Simulation summary

Within r²SCAN+rVV10, the reaction SiCl4 → SiCl3* + Cl* (dissociative adsorption) on bare Mo(110) (1.12 nm² cell) is found to have a net charge of the reacting Mo atom from Bader analysis of the transition state of 0.07 e, a net charge of the reacting Si atom from Bader analysis of the transition state of 2.88 e and a net charge of the reacting Cl atom from Bader analysis of the transition state of -0.79 e.